Computed values

Task: estimate the DFT-PBEsol result for cadmium substituting for nickel in Ni3Sn [#194] (sublattice concentration 1/18).
Answer: DOS within ~0.4 eV of EF 0.746 states/eV per atom

Q: What does HSE06+D3(BJ) give for a neutral Pt-on-S antisite in PtSTe [C2/m] (36-atom cell)?
A: The DOS within ~0.4 eV of EF is 0.122 states/eV per atom.

Q: What does rVV10 give for lead substituting for indium in D019 Ni3In (sublattice concentration 1/6)?
A: The DOS within ~0.4 eV of EF is 1.177 states/eV per atom, the electron spin polarization in an energy window around EF is -11.67 % and the largest atomic spin magnetic moment is 0.125 μ_B.

Task: estimate the DFT (r2SCAN) result for AuCu2GeTe4 [#121].
Answer: DOS within ~0.4 eV of EF 0.424 states/eV per atom

Task: estimate the DFT-PBEsol result for a neutral titanium vacancy in Ti6Ru7Al16 [#225] (periodic cell with 29 atoms).
Answer: DOS within ~0.4 eV of EF 0.639 states/eV per atom

Task: estimate the DFT (r2SCAN) result for Sn5Ge9 [#8].
Answer: DOS within ~0.4 eV of EF 0.050 states/eV per atom

Task: estimate the hybrid DFT (HSE06) result for a neutral copper vacancy in Cu3PS4 [#215] (periodic cell with 32 atoms).
Answer: DOS within ~0.4 eV of EF 0.325 states/eV per atom

Q: What does DFT (r2SCAN) give for Cd substituting for Ag in Ti8Co3Ag [P4/mmm] (1 in 4)?
A: The DOS within ~0.4 eV of EF is 0.740 states/eV per atom, the electron spin polarization in an energy window around EF is 4.58 % and the largest atomic spin magnetic moment is 1.223 μ_B.